First-principles data

With r²SCAN shifted to the HSE06 gap, we obtain for Pr2SiO4(CN2) (P-1) (remark: 4f levels left out) an absorption threshold for vertical transitions at α = 1 μm⁻¹ of 5.14 eV, a calculated absorption edge offset above E_g of 0.04 eV, an absorption threshold for vertical transitions at α = 10 μm⁻¹ of 5.44 eV, a direct optical absorption coefficient α at λ = 589 nm of 0.00 per μm and an ideal PCE at 0.5 μm absorber thickness (direct transitions only) of 0.0 %.
With r²SCAN shifted to the HSE06 gap, we obtain for Zn2As2O7 (C2/c) an absorption threshold for vertical transitions at α = 1 μm⁻¹ of 4.87 eV, a calculated absorption edge offset above E_g of 0.71 eV, an absorption threshold for vertical transitions at α = 10 μm⁻¹ of 5.70 eV, a direct optical absorption coefficient α at λ = 589 nm of 0.00 per μm and an ideal PCE at 0.5 μm absorber thickness (direct transitions only) of 0.0 %.
With r²SCAN+rVV10 shifted to the HSE06 gap, we obtain for C16H14N4O5 (P-1) an absorption threshold for vertical transitions at α = 1 μm⁻¹ of 3.50 eV, a calculated absorption edge offset above E_g of 0.10 eV, an absorption threshold for vertical transitions at α = 10 μm⁻¹ of 3.75 eV, a direct optical absorption coefficient α at λ = 589 nm of 0.00 per μm and an ideal PCE at 0.5 μm absorber thickness (direct transitions only) of 1.3 %.
Calculations on C16H14O2 (P21212) with r²SCAN+rVV10 shifted to the HSE06 gap yield an absorption threshold for vertical transitions at α = 1 μm⁻¹ of 4.26 eV, a calculated absorption edge offset above E_g of 0.02 eV, an absorption threshold for vertical transitions at α = 10 μm⁻¹ of 4.52 eV, a direct optical absorption coefficient α at λ = 589 nm of 0.00 per μm and an ideal PCE at 0.5 μm absorber thickness (direct transitions only) of 0.0 %.